Calculated properties

PBE+D3 gives an atomically thin sheet of Sb₂SSeTe (2L, θ = 180°, Te atop Sb) a calculated lowest direct band-gap energy E_dir of 0.462 eV.
r²SCAN predicts that an atomically thin sheet of Bi₂SeTe₂ (2L, parallel, top-layer Te over bottom-layer Bi) has a calculated lowest direct band-gap energy E_dir of 0.897 eV.